{"formula": "La6WO12", "sg": "R-3, No. 148", "xc": "r2SCAN meta-GGA", "atomic volume [Å3/atom]": 16.0}
{"formula": "RbLaS2", "sg": "R-3m, No. 166", "xc": "DFT-LDA", "computed minimum direct band gap [eV]": 2.675}
{"formula": "MnNi6", "sg": "R-3m, No. 166", "xc": "r2SCAN meta-GGA", "heat of formation [eV/atom]": 0.02}
{"formula": "Zr2S2SeTe", "sg": "Pm", "xc": "RPA@r2SCAN", "heat of formation [eV/atom]": -1.35}
{"formula": "LaCoH5", "sg": "Immm", "case": "at 8 GPa", "xc": "DFT-LDA", "DOS within ~0.2 eV of E_F [states/eV per atom]": 0.102}
{"formula": "LaPd4Al3", "sg": "C2/m, No. 12", "xc": "PET-OMat-S (machine-learned potential)", "remark": "without LO-TO splitting", "top zone-centre optical mode [cm^-1]": 313}
{"formula": "Zr6FeNi", "sg": "I4/mmm", "xc": "DFT (PBEsol)", "magnetic moment per atom [μB/atom]": 0.05}
{"formula": "RhCu3Al6", "sg": "P3m1", "xc": "DFT (PBEsol)", "elastic stiffness c33 [GPa]": 301.4, "elastic stiffness c44 [GPa]": 74.95, "ν_VRH": 0.236, "longitudinal sound velocity v_l (polycrystalline) [km s⁻¹]": 6.713, "aggregate shear-wave velocity V_S [km s⁻¹]": 3.945, "Debye temperature from elastic constants [K]": 531.2}
{"formula": "Hf2V6SiGe3", "sg": "C2, No. 5", "xc": "r2SCAN meta-GGA", "DOS within ~0.4 eV of E_F [states/eV per atom]": 0.820}
{"formula": "MgGeS3", "sg": "Pnma, No. 62", "xc": "DFT-LDA", "remark": "doubtful: it includes the strain energy of another functional's geometry", "heat of formation [eV/atom]": -0.70}
{"formula": "Lu4ScIn5", "sg": "P4/mmm", "xc": "PET-OMat-S (machine-learned potential)", "remark": "doubtful: it relaxed to a cell whose proportions differ from the given one's by over 8%", "heat of formation [eV/atom]": -0.41}
{"formula": "AuSnBi", "sg": "Cm", "xc": "r2SCAN meta-GGA", "remark": "doubtful: it includes the strain energy of another functional's geometry", "heat of formation [eV/atom]": 0.02}
{"formula": "La2Pd4Ga3Si", "sg": "P-4m2", "xc": "MS-PBEl", "heat of formation [eV/atom]": -0.89}
{"formula": "Na2LaYSe4", "sg": "P2/m, No. 10", "xc": "SevenNet-0 (machine-learned potential)", "remark": "without LO-TO splitting", "top zone-centre optical mode [cm^-1]": 178}
{"formula": "TiNbC", "sg": "P3m1", "case": "P3m1 order with 25% unlike pairs", "xc": "PET-OMat-S (machine-learned potential)", "atomic volume [Å3/atom]": 13.8}
{"formula": "YIrAl", "sg": "P-62m", "xc": "DFT-LDA", "heat of formation [eV/atom]": -0.92}
{"formula": "Mg2SnSiN4", "sg": "I-4", "xc": "DFT-LDA", "computed E_g [eV]": 2.23}
{"formula": "Ta4CoRh", "sg": "F-43m, No. 216", "xc": "DFT (PBEsol)", "remark": "not the ground state; doubtful", "K_0 [GPa]": 185}
{"formula": "Mg2HgCdSe4", "sg": "P3m1", "xc": "r2SCAN meta-GGA", "atomic volume [Å3/atom]": 27.7}
{"formula": "Ir3RuS8", "sg": "R-3, No. 148", "xc": "SevenNet-0 (machine-learned potential)", "modulus of rigidity (Hill average) [GPa]": 20.84, "Young's modulus E in the Hill approximation [GPa]": 59.53, "elastic stiffness c11 [GPa]": 177.6, "elastic stiffness c12 [GPa]": 127.3, "elastic stiffness c13 [GPa]": 123.5, "elastic stiffness c33 [GPa]": 151.2}
{"formula": "Na2Ta2Se3S", "sg": "P3m1, No. 156", "case": "(0001) in-plane biaxial strain of -1%", "xc": "r2SCAN meta-GGA", "orientationally averaged effective hole mass (harmonic average) [m₀]": 0.674, "total energy per atom referenced to zero strain [meV atom⁻¹]": 2.393, "mean biaxial stress (tension positive) [GPa]": -1.896}
{"formula": "CsKPdSi2", "sg": "P-6m2, No. 187", "xc": "SevenNet-0 (machine-learned potential)", "lowest optical-branch frequency at the BZ center (negative for an imaginary mode) [cm^-1]": -34.24}
{"formula": "Ruddlesden–Popper Sr3V2O7", "sg": "I4/mmm", "case": "+2.4% uniaxial strain along [100]", "xc": "DFT (PBEsol)", "remark": "doubtful", "total energy per atom referenced to zero strain [meV atom⁻¹]": 5.049, "uniaxial stress σ (positive in tension) [GPa]": 5.317}
{"formula": "CoNiPt2", "sg": "Pmmm, No. 47", "case": "Pmmm configuration, 17% heteroatomic pairs", "xc": "BEEF-vdW", "computed E_g [eV]": 0.00}